According to rev-vdW-DF2//r2SCAN+rVV10, tetrakis(dimethylamido)hafnium adsorbed on a full inhibitor layer of 3-hexyne (bound by hexyne → C6H9* + ½ H2; 3.4 per nm²), less one molecule per cell, on clean cobalt (0001) surface (A = 1.47 nm² per cell) (remark: not checked against measurements) has a molecular ΔE_ads (negative for binding) of -0.71 eV.
According to transition-state theory on r2SCAN+rVV10, bis(cyclopentadienyl)dihydridomolybdenum adsorbed on a full inhibitor layer of aniline (bound by aniline → C6H6N* + ½ H2; 4.5 per nm²), less one molecule per cell, on bare (100) face of TiN (at a gas pressure of 10 Pa, in a 1.78 nm² simulation cell) (remark: not checked against measurements; with estimated vibrations) has a log10 of the equilibrium fractional coverage of the molecular (non-dissociated) precursor state at 250 °C, ignoring its reactions of -9.0.
According to ωB97M-V, the gas-phase reaction Ir(C5Me5)(C2H4)2 + NH3 → Ir(NH2)(C2H4)2 + C5Me5H (remark: not checked against measurements; the saddle lies below the separated products; the barrier from the reactants' complex may be much higher) has a ΔH‡ (298 K), one step, relative to separated reactants of 209.7 kJ mol⁻¹, a ΔG^‡ at 298 K, 1 bar for one step, referenced to isolated reactants of 261 kJ mol⁻¹, a ΔG^‡ at 500 K, 1 bar for one step, referenced to isolated reactants of 296 kJ mol⁻¹, a ΔG^‡ at 700 K, 1 bar for one step, referenced to isolated reactants of 331 kJ mol⁻¹ and a ΔS^‡ of the elementary step at 298 K and 1 bar, vs. separated reactants of -171 J/(mol K).
At the HSE06-D3(BJ)//r2SCAN+rVV10 level, the reaction N-Zr(C5H5)(NMe2)2* + NH3 → N-Zr(C5H5)(NH2)(NMe2)* + HNMe2 (co-reactant's ligand exchange; following N-H* + ZrCp(NMe2)3 → N-Zr(C5H5)(NMe2)2* + HNMe2; the grafted Zr is bonded to one NH of the surface) on beta-Si3N4 (0001) surface, 6.0 NH2/nm² + 6.0 NH/nm² (A = 1.50 nm² per surface cell) (remark: not checked against measurements) shows an E_ads before reaction (negative = bound) of -0.32 eV, an overall reaction energy, from separated reactants to separated products of 0.14 eV, a best-site reaction energy including product desorption, from separated reactants to separated products (best of the sites found) of -0.10 eV, a reaction energy from separated reactants to adsorbed products, before desorption of 0.10 eV and an energy needed to release the adsorbed product into the gas phase of 0.04 eV.
According to HSE06 + Boltzmann transport with a constant mean free path, AgSnY [#186] (r2SCAN-relaxed structure) (remark: the same calculation in r2SCAN missed its lab check; the mean Hall coefficient's sign depends on the scattering that is assumed; so anisotropic that a polycrystal's value can lie far from the mean) has a normal Hall coefficient at 295 K (low field along a, negative for n-type conduction) of -36.5 ×10⁻¹⁰ m³/C, a low-field ordinary Hall coefficient RH at 295 K for B ∥ c of 6.11 ×10⁻¹⁰ m³/C and a directional mean of the ordinary Hall coefficient for ωcτ ≪ 1 at 295 K (RH < 0 for electrons) of -22.3 ×10⁻¹⁰ m³/C.
At the RPBE//r2SCAN+rVV10 level, the etch step *HfCl2 + *O + HF(g) + HF(g) → *HfCl2-F + *O-H + HF(g) (HF splitting its H-F bond over HfCl2 and O, with a second HF as the proton's relay) on chlorinated monoclinic HfO2(-111) holding 2.3 terminal Cl atoms and 6.9 bridging Cl atoms per nm² (at a site where one Hf atom starts bonded to O at 1.98, O at 2.03, O at 2.06, O at 2.17, O at 2.31, Cl at 2.42, Cl at 2.73 Å, 1.31 nm² cell) (remark: not checked against measurements; a better way to the gas may need less; includes the strain of a crowded layer) shows an energy of the desorbed gaseous product relative to its adsorbed state of 0.22 eV.
According to ωB97M-V/C-PCM//B3LYP-D4, the aqueous cleavage of the Si-N bond of Si(NH2)2-NH in the ring Si(NH2)2NH(SiH2NH) (a cluster model of silicon nitride) by HF with H3O⁺ (associative mechanism, not the lowest pathway located, 3 additional explicit waters, preformed etchant complex at 1 mol/L) (remark: this method missed its lab check; ωB97M-V's Si-N barriers are far below those from measured etch rates) has a Gibbs free energy barrier at 25 °C (largest rise from the reactants or any preceding minimum) of 26.3 kJ mol⁻¹.
At the transition-state theory on optB88-vdW//r2SCAN+rVV10 level, the reaction MoO2Cl2 → MoOCl2* + O* at a full inhibitor layer of trimethoxy(propyl)silane (bound by Si(nPr)(OMe)3 → SiC6H15O3* + ½ H2; 1.9 per nm²) on clean ruthenium (0001) surface (at a gas pressure of 10 Pa, in a 1.57 nm² simulation cell) (remark: not checked against measurements; from a constrained structure, not a true saddle; the inhibitors move aside, over an unknown barrier; the top may be a constrained point on the way into the layer; with estimated vibrations) shows a log10 of the back-reaction rate constant in s⁻¹ at 400 °C of 1.2.
According to HSE06 ΔSCF on r2SCAN geometries, a Ga atom (with a share of the trapped electrons; neighbours O at 1.90, 1.91 and 1.92 Å; nearest metal Ga at 2.57 Å; 1.36 Å from the defect) at an O vacancy (charge 0; the missing O was bonded to 2 Ga and 1 Zn; nearest metals Ga at 1.4 Å, Ga at 1.7 Å, Zn at 2.0 Å, Zn at 3.0 Å and In at 3.2 Å) in amorphous In-Ga-Zn oxide (In:Ga:Zn = 2:1:2) (remark: not checked against measurements; a learned potential made the glass) has a Ga 2p core-level binding energy shift relative to the Ga average in the defect-free film of -0.02 eV.
At the PBE0-D3(BJ) level, gaseous [AlCl2(SH)]2 shows an electric dipole moment of 1.71 D, an energy of the highest occupied molecular orbital of -9.14 eV, a theoretical HOMO/LUMO gap, ΔEH-L of 7.88 eV, a zero-point energy (ZPE) of 74.7 kJ mol⁻¹, a S°(298 K) of 472 J/(mol K) and an ω of the strongest IR band (harmonic) of 469 cm-1.
According to GGA-PBEsol, the asymmetric 48.9° grain boundary (1 -4 0)/(-10 -2 7) (Σ51) in fcc Ir (remark: not checked against measurements) has a GBE of 2.08 J/m2.
According to GGA-PBEsol, the bcc Mo(110)/O/bcc Mo(110) junction with 3.6 O atoms per nm² (lower layer first, close-packed rows parallel) (remark: the same calculation in r2SCAN missed its lab check; an idealized interface) has a work of separation along the weakest cleavage plane of 4.81 J/m2.
At the r2SCAN + transition-state theory level, low-density a-InGaZnO4 (5.53 g/cm³) with interstitial H (168-atom cell, configuration 1) (remark: a learned potential made the glass; the activation energy is too high, to judge by measurements) shows a base-10 logarithm of the defect diffusivity in cm²/s at 100 °C in the +1 charge state of -16.5, a base-10 logarithm of the defect diffusivity in cm²/s at 200 °C in the +1 charge state of -13.3, a base-10 logarithm of the defect diffusivity in cm²/s at 300 °C in the +1 charge state of -11.2 and a base-10 logarithm of the defect diffusivity in cm²/s at 400 °C in the +1 charge state of -9.8.
At the ωB97M-V//ωB97X-D3(BJ) level, gaseous WBr (name: tungsten monobromide) shows a tungsten 5d content of the orbital vacated by vertical electron removal of 76 %, a bromine 4p content of the orbital vacated by vertical electron removal of 20 % and a √⟨r²⟩ of the orbital emptied upon vertical ionization of 1.6 Å.
At the GGA-PBEsol level, polar orthorhombic ZrO2 with Ce substituting for 6.25% of the cations ((111) layer biaxially strained by -1%, one Zr30Ce2O64 quasirandom cell, no configurational averaging) (remark: not checked against measurements) shows an a of 5.246 Å, a lattice parameter b of 5.063 Å and a lattice parameter c of 5.088 Å.
At the CCSD(T)//ωB97X-D3(BJ) level, the gas-phase ion-pair formation e⁻ + IrH(CO)2 → Ir(CO)2⁺ + H⁻ + e⁻ (remark: not checked against measurements; a ground state's spin is unsure) shows a thermodynamic threshold energy at 0 K of 10.56 eV.
According to LDA, a SnSe2 bilayer with antiparallel layers shifting laterally from AbC AcB to AbC BaC stacking order (4 GPa pressure applied perpendicular to the layers, first letter is the lowest site, anion sites in capitals) (remark: the same calculation in r2SCAN+rVV10 missed its lab check) has a width of a shear stacking boundary according to the Frenkel-Kontorova model of 1.76 nm.
According to RPBE on r2SCAN geometries, Al migration by the vacancy mechanism in V2N [P-31m] (on V's site, paired with a vacancy of V) (remark: the same calculation in r2SCAN missed its lab check) has a Q at fixed vacancy concentration of 2.38 eV.
At the ωB97M-V//ωB97X-D3(BJ) level, gaseous ZrCl4(SMe2) (name: tetrachloro(dimethyl sulfide)zirconium) shows a sulfur 3p content of the orbital vacated by vertical electron removal of 69 %, a chlorine 3p content of the orbital vacated by vertical electron removal of 16 %, a hydrogen 1s content of the orbital vacated by vertical electron removal of 9 % and a √⟨r²⟩ of the orbital emptied upon vertical ionization of 2.1 Å.
According to harmonic transition-state theory on r2SCAN+rVV10//rev-vdW-DF2, the reaction Zn(C2H5)(acac)* → Zn(acac)* + C2H5* on Ni(111) (acac: acetylacetonate) (remark: the same calculation in rev-vdW-DF2 missed its lab check on barriers; no saddle, as the path falls straight to the products) has a log10 of the forward rate coefficient in s⁻¹ at 200 °C of 7.9, a log10 of the forward rate coefficient in s⁻¹ at 300 °C of 8.6, a log10 of the forward rate coefficient in s⁻¹ at 400 °C of 9.1, a log10 of the reverse reaction rate per site in s⁻¹ at unit coverages and 300 °C of 7.2 and a log10 of the probability of reaction per surface impingement from the gas at 300 °C of 0.0.
At the r2SCAN (VASP) level, As on Si's site at the intrinsic stacking fault on (111) in Si [Fd-3m] (charge 0, with its carrier, as in a heavily doped crystal) (remark: not checked against measurements; may be wrong, to judge by measurements) shows a ΔE_seg (site adjacent to the fault plane, nearest position, negative = segregation favored) of -0.044 eV.
According to B2GP-PLYP-D3(BJ)//ωB97X-D3(BJ), the gas-phase dissociative ionization e⁻ + GeMe3(OPh) → GeMe3 + OPh⁺ + 2 e⁻ (remark: not checked against measurements) has a thermodynamic threshold energy at 0 K of 12.00 eV.
According to LAK with a full core hole on r2SCAN geometries, an O atom (neighbours Ga at 1.88 Å (which has 4 O), In at 2.09 Å (5 O), In at 2.18 Å (6 O)) in amorphous In-Ga-Zn-O (In:Ga:Zn = 2:2:1) (no defects, quench #1, broadening = 1 eV, energy calibrated to expt. ZnO peak) (remark: not checked against measurements; a learned potential made the glass) has an O K-edge XANES peak height (absolute cross section, peak 1 of 2) of 1.01 Mb and a σ_abs at O K-edge peak 2 of 2 of 0.88 Mb.
According to GGA-PBEsol, the fcc Rh(111) / Ir2Si-terminated MnP-type IrSi(101) junction (listed bottom to top, 12:3 surface-cell match, strain ≤ 2.4%, close-packed rows parallel) (remark: the same calculation in r2SCAN missed its lab check; an idealized interface; a lower structure may exist) has a Wad (IrSi on Rh) of 4.07 J/m2.
According to LAK on r2SCAN geometries, an O atom (bonded to 3 Zn at 1.93 to 1.96 Å) in amorphous Ga-Zn-O with Ga:Zn = 1:5 (pristine, quenched model 1) (remark: such values missed their lab check; a learned potential made the glass) has a NQCC C_Q for ¹⁷O of 4.07 MHz.
At the HSE level, LiPd2Tl [I4/mmm] (r2SCAN structure) shows an average Fermi velocity of 12.3 ×10⁵ m/s.
At the r2SCAN+rVV10 level, a freestanding (111)-oriented ZrO2 thin film 5 cation layers thick, cut from the ferroelectric orthorhombic Pca2_1 phase (polar axis along c, 1 O per surface replaced by 2 F each, per 46 Å² cell) (remark: not checked against measurements; it may have no barrier to the lower form; only metastable) shows a mean bond length of F bound to 1 cation (at the polarization's negative face) of 1.90 Å, a mean Bader charge of F bound to 1 cation (at the polarization's negative face) of -0.68 e, a mean bond length of fluorine with 2 cation neighbours on the negatively polarised face of 2.20 Å, an average Bader charge of 2-fold cation-coordinated fluorine at the negatively polarized surface of -0.78 e, a mean bond length of oxygen with 2 cation neighbours on the negatively polarised face of 2.00 Å and an average Bader charge of 2-fold cation-coordinated oxygen at the negatively polarized surface of -1.26 e.
According to PBEsol on rescaled r2SCAN geometries, vacancy-trapped fluorine in Ag (silver) [#225] (F coordination: 12 Ag, incl. E_f(vacancy), F source: F2 gas) (remark: not checked against measurements) has a dissolution energy neglecting zero-point vibrations of -1.28 eV.
At the HISS level, one added water molecule (whole or as two hydroxyls) in amorphous In-Zn oxide (In:Zn = 5:1) (at a site beside a void where it rests at charge 0 as two hydroxyls, with O bonded to In at 2.23 Å, In at 2.32 Å, In at 2.50 Å, and O bonded to In at 2.14 Å, In at 2.31 Å, In at 2.41 Å, Fermi level at the conduction band minimum, against water vapour) (remark: a learned potential made the glass; not checked against measurements, and a related check on crystals missed; without dispersion; one site in one model) shows a formation energy in charge state 0 of -1.13 eV.
According to r2SCAN+rVV10, the reaction SiH3Cl(g) → SiH2Cl* + H* (dissociative adsorption) at two bonded surface atoms (bare Ge and bare Ge) on hydrogen-passivated germanium (110) surface outside the reaction site (A = 1.36 nm² per surface cell) (remark: not checked against measurements) has an E_ads before reaction (negative = bound) of -0.36 eV and an overall reaction energy, from the separated reactants to the product of -1.69 eV.
According to r²SCAN, polar orthorhombic HfO2 with Ce substituting for 6.25% of the cations ((001) layer biaxially strained by -3%, one Hf30Ce2O64 quasirandom cell, no configurational averaging) (remark: not checked against measurements) has a theoretical energy band gap (counting any defect levels) of 2.47 eV.
At the RPBE level, the Mo/TiN/Mo via interface, bcc Mo(110) on both sides, with 7 atomic planes of N-terminated rock-salt TiN(111) (from bottom to top, 10:9:10 cell coincidence, strain no more than 0.9%, close-packed rows aligned) (remark: the same calculation in r2SCAN missed its lab check; an idealized interface) shows a work of adhesion Wad of the interface between TiN and the top Mo layer of 3.88 J/m2.